First-principles data

- m-zirconium oxide, niobium substituting for zirconium paired with magnesium substituting for zirconium, charge -2, spin 1/2, about C1 symmetry, nucleus: Nb with 7 O at 1.99 to 2.28 Å, part of the defect and with the most spin: DD-PBE0 on HSE06 geometries (remark: not checked against measurements) quadrupole coupling eQVzz/h of ⁹³Nb 125 MHz